{"formula": "Sc4RuRh2Sn", "sg": "#166", "xc": "DFT (r2SCAN)", "real part of the dielectric constant at a wavelength of 633 nm": 0.26, "imaginary part of the dielectric function at 633 nm": 9.6}
{"formula": "ScGa", "sg": "#221", "xc": "DFT (r2SCAN)", "real part of the dielectric constant at a wavelength of 633 nm": -1.3, "imaginary part of the dielectric function at 633 nm": 27}
{"formula": "CoPt5Zn4", "sg": "#123", "xc": "DFT (r2SCAN)", "real part of the dielectric constant at a wavelength of 633 nm": -6.0, "imaginary part of the dielectric function at 633 nm": 17}
{"formula": "W3Rh3Pt2", "sg": "#47", "xc": "DFT (r2SCAN)", "real part of the dielectric constant at a wavelength of 633 nm": -6.7, "imaginary part of the dielectric function at 633 nm": 41}
{"formula": "Co5Ir", "sg": "#65", "xc": "DFT (r2SCAN)", "real part of the dielectric constant at a wavelength of 633 nm": -8.1, "imaginary part of the dielectric function at 633 nm": 26}
{"formula": "RbMo3Te3", "sg": "#176", "xc": "r2SCAN+rVV10", "real part of the dielectric constant at a wavelength of 633 nm": 14, "imaginary part of the dielectric function at 633 nm": 7.1}
{"formula": "Zr4Ru7As6", "sg": "#229", "xc": "DFT (r2SCAN)", "real part of the dielectric constant at a wavelength of 633 nm": 15, "imaginary part of the dielectric function at 633 nm": 18}
{"formula": "Ti4Ni4Ge7", "sg": "#139", "xc": "DFT (r2SCAN)", "real part of the dielectric constant at a wavelength of 633 nm": 3.1, "imaginary part of the dielectric function at 633 nm": 17}
{"formula": "Nb3Al3C", "sg": "Fd-3m", "xc": "DFT (r2SCAN)", "real part of the dielectric constant at a wavelength of 633 nm": 3.5, "imaginary part of the dielectric function at 633 nm": 23}
{"formula": "Ba2Al7Ge", "sg": "P-4m2", "xc": "DFT (r2SCAN)", "real part of the dielectric constant at a wavelength of 633 nm": 2.3, "imaginary part of the dielectric function at 633 nm": 30}
{"formula": "LaSc2Pd2", "sg": "#139", "xc": "DFT (r2SCAN)", "real part of the dielectric constant at a wavelength of 633 nm": -5.1, "imaginary part of the dielectric function at 633 nm": 14}
{"formula": "ordered SrGa3.5Al0.5", "sg": "#115", "xc": "DFT (r2SCAN)", "real part of the dielectric constant at a wavelength of 633 nm": 5.6, "imaginary part of the dielectric function at 633 nm": 31}
{"formula": "YMgPdPt", "sg": "#216", "xc": "DFT (r2SCAN)", "real part of the dielectric constant at a wavelength of 633 nm": -11, "imaginary part of the dielectric function at 633 nm": 9.3}
{"formula": "La2Rh4AlGe3", "sg": "#115", "xc": "DFT (r2SCAN)", "real part of the dielectric constant at a wavelength of 633 nm": 0.53, "imaginary part of the dielectric function at 633 nm": 14}
{"formula": "Li2ZnSn", "sg": "#225", "xc": "DFT (r2SCAN)", "real part of the dielectric constant at a wavelength of 633 nm": -17, "imaginary part of the dielectric function at 633 nm": 55}
{"formula": "Pt3AlSi5", "sg": "#15", "xc": "DFT (r2SCAN)", "real part of the dielectric constant at a wavelength of 633 nm": -0.95, "imaginary part of the dielectric function at 633 nm": 9.3}
{"formula": "Mg3Rh3Ga2", "sg": "#71", "xc": "DFT (r2SCAN)", "real part of the dielectric constant at a wavelength of 633 nm": -3.1, "imaginary part of the dielectric function at 633 nm": 18}
{"formula": "Y4ScRu5", "sg": "P4/mmm", "xc": "DFT (r2SCAN)", "real part of the dielectric constant at a wavelength of 633 nm": 0.31, "imaginary part of the dielectric function at 633 nm": 12}
{"formula": "YAg2Zn10", "sg": "Fmmm", "xc": "DFT (r2SCAN)", "real part of the dielectric constant at a wavelength of 633 nm": -8.7, "imaginary part of the dielectric function at 633 nm": 18}
{"formula": "YMg2Rh4Sn", "sg": "#166", "xc": "DFT (r2SCAN)", "real part of the dielectric constant at a wavelength of 633 nm": -0.67, "imaginary part of the dielectric function at 633 nm": 16}
{"formula": "CaIn7", "sg": "#225", "xc": "DFT (r2SCAN)", "real part of the dielectric constant at a wavelength of 633 nm": -35, "imaginary part of the dielectric function at 633 nm": 14}
{"formula": "Ba2Pt5Au5", "sg": "#47", "xc": "DFT (r2SCAN)", "real part of the dielectric constant at a wavelength of 633 nm": -1.3, "imaginary part of the dielectric function at 633 nm": 22}
{"formula": "Sr2Au4InSn3", "sg": "#115", "xc": "DFT (r2SCAN)", "real part of the dielectric constant at a wavelength of 633 nm": -7.1, "imaginary part of the dielectric function at 633 nm": 17}
{"formula": "Hf6RuZn", "sg": "#139", "xc": "DFT (r2SCAN)", "real part of the dielectric constant at a wavelength of 633 nm": -0.44, "imaginary part of the dielectric function at 633 nm": 25}